First-principles data

r2SCAN ΔSCF on r2SCAN+rVV10 geometries predicts that a surface Ga atom (bonded to 3 N, and to C of the adsorbate; 0.1 Å above the adsorbate-free surface's top heavy atom; one of 2 alike) beside intact adsorbed hexafluorobutadiene on clean GaN(10-10) (adsorbate coverage of 1.01 per nm²) (remark: its lab check passed, but had no case like this) has a Ga 2p3/2 core-level shift with respect to the substrate line of 0.28 eV, a Ga 2p3/2 BE shift from the substrate line (initial-state part only) of 0.27 eV and a relaxation contribution to the Ga 2p3/2 chemical shift with respect to the substrate peak of 0.01 eV.